r2SCAN predicts that an O atom (bonded to 1 In and 2 Zn; to 1 In and 3 Zn without the defect; 2.59 Å from the defect) at an O vacancy holding two H (charge 0; as one H on metal and a hydroxyl; the missing O was bonded to 2 In and 1 Ga; nearest metals Ga at 1.9 Å, In at 2.3 Å, In at 2.5 Å, Zn at 3.2 Å and Zn at 3.8 Å) in amorphous oxide with a metal composition of In:Ga:Zn = 5:1:6 (remark: such values missed their lab check; a learned potential made the glass; it may ionize in a larger cell; the sign means little, as η is near 1) has a ¹⁷O C_Q of -3.95 MHz and an EFG tensor asymmetry of 0.96. LAK on r2SCAN geometries predicts that an O atom (bonded to 1 Ga and 2 Zn; to 1 Ga and 3 Zn without the defect; 3.04 Å from the defect) at interstitial H (charge +1; as a hydroxyl; nearest metals Zn at 2.5 Å, Zn at 2.6 Å, Zn at 2.6 Å, Zn at 2.7 Å and Zn at 2.7 Å) in amorphous Ga-Zn oxide (Ga:Zn = 1:5) (remark: such values missed their lab check; a learned potential made the glass; includes a lasting rearrangement of the glass) has a ¹⁷O C_Q of 4.34 MHz.